According to DFT-r2SCAN, TiS (P6$_{3}$/mmc) has a ΔH$_{f}$ of -1.6 eV per atom. Experimentally, it has a formation enthalpy of -63.4 kcal/mol (298 K).
At the DFT (LDA) level, ZrRuRhCu (F-43m) shows a ΔH$_{f}$ of -0.3 eV per atom.
According to DFT-r2SCAN, ScRh6P4 (P-6) has a ΔH$_{f}$ of -1.0 eV per atom.
At the DFT-HSE06 level, Pb2ZrTiO6 (R3m) shows a ΔH$_{f}$ of -2.4 eV per atom.
At the DFT-r2SCAN level, NaLi2H3 (Cmc21) shows a ΔH$_{f}$ of -0.4 eV per atom.
At the r²SCAN+rVV10 level, HI (C2/c) shows a ΔH$_{f}$ of 0.0 eV per atom.
According to DFT-r2SCAN, Pb$_{2}$DySbO$_{6}$ (R-3) has a ΔH$_{f}$ of -2.1 eV per atom.
According to r²SCAN+rVV10, AgScO$_{2}$ (P6$_{3}$/mmc) has a ΔH$_{f}$ of -2.5 eV per atom.
According to DFT-r2SCAN, ThMn$_{2}$Ge$_{2}$ (I4/mmm) has a ΔH$_{f}$ of -0.6 eV per atom.
According to rev-vdW-DF2, beta-In2Se3 (R-3m) has a ΔH$_{f}$ of -0.5 eV per atom. Experiment gives In2Se3 (phase not stated) a formation enthalpy of -326.4 kJ/mol (298.15 K).
According to DFT-PBEsol, LiTc$_{2}$B$_{2}$ (P4/mbm) has a ΔH$_{f}$ of -0.4 eV per atom.
According to DFT-r2SCAN, CaAl$_{2}$Se$_{4}$ (P4/nbm) has a ΔH$_{f}$ of -1.4 eV per atom.
According to r²SCAN+rVV10, Cu$_{4}$ZrS$_{4}$ (I-42m) has a ΔH$_{f}$ of -0.7 eV per atom.
At the DFT-r2SCAN level, NaZnSb (P4/nmm) shows a ΔH$_{f}$ of -0.4 eV per atom.
According to DFT-HSE06, CaZn2N2 (P-3m1) has a ΔH$_{f}$ of -0.4 eV per atom.
At the r²SCAN+rVV10 level, In$_{2}$TaIF$_{6}$ (P-3) shows a ΔH$_{f}$ of -2.6 eV per atom.